Computed values

One CO molecule in low-density amorphous SiO₂ (at one cell's bottleneck, in a ring of 8 Si and 8 O atoms, centred 2.76 Å from the nearest atom of the undisturbed glass, closest contact C to O 2.85 Å, at the transition state) was studied in r2SCAN+rVV10 (remark: the glass is a bond-switching model), where its highest harmonic vibrational wavenumber of the guest in the rigid glass equals 2190 1/cm, its 2nd highest harmonic frequency of the guest (host atoms fixed) equals 160 1/cm, its rigid-host harmonic frequency ω of guest mode 3 (in descending order of frequency) equals 150 1/cm, its 4th highest harmonic vibrational wavenumber of the guest in the rigid glass equals 100 1/cm and its 5th highest harmonic vibrational wavenumber of the guest in the rigid glass equals 40 1/cm.